Within r²SCAN+SOC, orthorhombic HfFeB$_3$ (space group Cmcm, orthorhombic) is found to have an orbital moments (spins along [1 −0.09 0], Fe) of 0.083 μB.
Within r²SCAN+SOC, rhombohedral Sc$_2$Co$_3$Al (space group R-3m, rhombohedral) is found to have an orbital moments (spins along a, Sc) of -0.006 μB.
the TmIn$_3$(100) [Pm-3m]/niobium arsenide (001) [I4$_1$md] interface was studied in r²SCAN+rVV10 (remark: the work of separation and contact potential missed their lab checks), where its work of separation equals 1.54 J/m² and its contact potential equals -0.77 eV.
Interstitial O in karrooite (MgTi2O5) (space group Cmcm) was studied in r²SCAN with HSE06 band edges (remark: further charges may be stable), where its transition level above valence band (+3/+2) equals 0.56 eV.
Within r2SCAN meta-GGA, orthorhombic ErPt$_2$Si (space group Pnma, orthorhombic) is found to have an elastic constant (C66) of 46.6 GPa.
Within r²SCAN+SOC, orthorhombic CoPdB (space group Fdd2, orthorhombic) is found to have an orbital moments (spins along b, Co) of 0.028 μB.
Within r²SCAN with HSE06 band edges, a Ge self-interstitial (Ge$_{\mathrm{i}}$) in monoclinic TiGeO$_4$ (space group P2$_1$/c, monoclinic) (in the growth that favours it most) (remark: further charges may be stable) is found to have a formation energy with Fermi level in mid gap of -1.66 eV.
Within r2SCAN meta-GGA, tetragonal Sr$_2$Pd$_4$PtSn$_3$ (space group P-4m2, tetragonal) is found to have a field gradient Vzz (Pt) of -1.64 ×10²¹ V/m² and a field gradient's asymmetry (Pt) of 0.00.
Within r²SCAN with HSE06 band edges, a Sb atom occupying a Ge lattice site (SbGe) in orthorhombic Y$_4$GeO$_8$ (space group Pnma, orthorhombic) is found to have a transition level above valence band (+1/0) of 2.24 eV and a transition level below conduction band (+1/0) of 2.76 eV.
The 193Ir Mössbauer spectrum of GeIrS3 (space group P21/m) was studied in r²SCAN+rVV10, where its quadrupole splitting (Ir) equals 1.54 mm/s, its field gradient Vzz (Ir) equals 9.35 ×10²¹ V/m² and its field gradient's asymmetry (Ir) equals 0.64.
Within GW (G0W0 from r²SCAN), orthorhombic BaCuScTe$_3$ (space group Cmcm, orthorhombic) is found to have a calculated least direct gap of 1.50 eV, a calculated band gap with spin-orbit coupling of 0.96 eV and a calculated least direct gap with spin-orbit coupling of 1.32 eV.
monoclinic Tl$_2$SrPuCl$_8$ (space group P2/m, monoclinic) was studied in r²SCAN+rVV10, where its calculated band gap with spin-orbit coupling equals 0.34 eV.
Within r2SCAN meta-GGA, triclinic CrSb$_2$ (space group P-1, triclinic) is found to have a plasma frequency of 1.06 eV, a rms Fermi velocity of 2.72 ×10⁵ m/s, a resistivity times mean free path of 132 ×10⁻¹⁶ Ω m², a lowest plasma frequency of 0.80 eV, a highest plasma frequency of 1.30 eV and a resistivity times mean free path along best axis of 95.5 ×10⁻¹⁶ Ω m².
rhombohedral CdAl$_4$As$_4$Se (space group R3m, rhombohedral) was studied in HSE06+SOC, where its undoped Seebeck coefficient (900 K) equals -553 μV/K.
193Ir Mössbauer spectroscopy of monoclinic Sc$_2$IrGe (space group P2$_1$/m, monoclinic) was studied in r2SCAN meta-GGA, where its quadrupole splitting (Ir) equals 5.44 mm/s, its field gradient Vzz (Ir) equals 34.8 ×10²¹ V/m² and its field gradient's asymmetry (Ir) equals 0.29.
Within r2SCAN meta-GGA, 193Ir Mössbauer spectroscopy of hexagonal Y$_3$IrAl$_3$SnGe (space group P-6, hexagonal) is found to have a quadrupole splitting (Ir) of 0.05 mm/s, a field gradient Vzz (Ir) of 0.30 ×10²¹ V/m² and a field gradient's asymmetry (Ir) of 0.00.
Within r2SCAN meta-GGA, rhombohedral Pr$_2$Cr$_3$Co$_{14}$ (space group R-3m, rhombohedral) (remark: 4f moments left out) is found to have a log moment slope with log volume of 1.60.
Within r2SCAN meta-GGA, tetragonal VPd$_2$Au$_2$ (space group I4/mmm, tetragonal) is found to have an energy above hull of 27 meV/atom.
A vanadium-on-Y antisite defect in tetragonal YVO$_4$ (space group I4$_1$/amd, tetragonal) was studied in r²SCAN with HSE06 band edges, where its transition level above valence band (+2/+1) equals 1.57 eV, its transition level below conduction band (+2/+1) equals 2.92 eV, its transition level above valence band (+1/0) equals 2.17 eV, its transition level below conduction band (+1/0) equals 2.32 eV, its transition level above valence band (0/-1) equals 3.80 eV and its transition level below conduction band (0/-1) equals 0.69 eV.
rhombohedral Ba$_7$LaRh$_3$ (space group R3m, rhombohedral) was studied in r²SCAN+rVV10, where its net magnetic moment equals 0.01 μB/atom.
Within r2SCAN meta-GGA, 193Ir Mössbauer spectroscopy of rhombohedral NiIr$_3$B$_3$ (space group R-3, rhombohedral) is found to have a quadrupole splitting (Ir) of 2.47 mm/s, a field gradient Vzz (Ir) of 14.3 ×10²¹ V/m² and a field gradient's asymmetry (Ir) of 0.86.
Within r²SCAN+U, quadruple perovskite Cu<sub>3</sub>Fe<sub>4</sub>O<sub>12</sub>Pr (T = 300 K) is found to have a lattice thermal conductivity of 12 W/(m K), a lattice thermal conductivity in 100 nm grains of 6.1 W/(m K) and a lattice thermal diffusivity of 3.8 mm²/s.
Within r²SCAN+rVV10, the 197Au Mössbauer spectrum of NiAuTe2 (space group R-3m) is found to have a quadrupole splitting (Au) of -4.09 mm/s, a field gradient Vzz (Au) of -38.6 ×10²¹ V/m² and a field gradient's asymmetry (Au) of 0.00.
Within r²SCAN+U, cubic ZnMo$_2$O$_4$ (space group Fd-3m, cubic) is found to have a rms displacement along one axis at 0 K (Zn) of 0.041 Å, a rms displacement along one axis at 0 K (Mo) of 0.033 Å and a rms displacement along one axis at 0 K (O) of 0.052 Å.
A random alloy of SnSe0.375Te0.625 (space group Pnma) was studied in HSE06 hybrid DFT, where its calculated gap bowing equals 0.05 eV.
The 193Ir Mössbauer spectrum of Yb3Ir4Ge13 (space group Pm-3n) was studied in r2SCAN meta-GGA, where its quadrupole splitting (Ir) equals 1.01 mm/s, its field gradient Vzz (Ir) equals 6.56 ×10²¹ V/m² and its field gradient's asymmetry (Ir) equals 0.00.
Within r²SCAN+SOC, orthorhombic IrS$_2$ (space group Pnma, orthorhombic) (remark: The undoped crystal's own electrons and holes change the coefficient by 10 μV/K or more up to 10¹⁸ per cm³ at 600 K and up to 10²⁰ at 900 K, and the second set's often at heavier doping and lower temperature too. Those values hang on the gap, and on giving electrons and holes the same relaxation time. r2SCAN usually makes a gap too narrow. HSE06 gives these bands a gap of 1.11 eV) is found to have a undoped Seebeck coefficient with scattering by density of states (300 K) of -304 μV/K, a undoped Seebeck coefficient with scattering by density of states (600 K) of -15 μV/K and a undoped Seebeck coefficient with scattering by density of states (900 K) of 81 μV/K.
ferroelectric orthorhombic HfO$_2$ was studied in r2SCAN meta-GGA, where its electron polaron mass equals 5.4 m_e.
Within r2SCAN meta-GGA, monoclinic Ba$_3$Sr$_2$Pt$_2$ (space group C2/m, monoclinic) is found to have a states at Fermi level of 0.44 per eV per atom and an unenhanced Sommerfeld coefficient of 7.28 mJ/(mol K²).
A Mn atom occupying an Al lattice site (MnAl) in cubic Al$_4$SbAs$_3$ (space group P-43m, cubic) (in the growth that favours it most) was studied in r²SCAN+rVV10 with HSE06 band edges, where its formation energy with Fermi level in mid gap equals 1.16 eV.
rhombohedral Ba$_2$Pd$_2$Al (space group R-3m, rhombohedral) was studied in r²SCAN+rVV10, where its field gradient Vzz (Ba) equals -4.47 ×10²¹ V/m², its field gradient's asymmetry (Ba) equals 0.00, its quadrupole coupling size (Ba) equals 25.5 MHz and its highest NQR line (Ba) equals 12.7 MHz.
Within r2SCAN meta-GGA, a nickel disilicide/InAlAs$_2$(001) Schottky junction is found to have an interface energy of 1.23 J/m².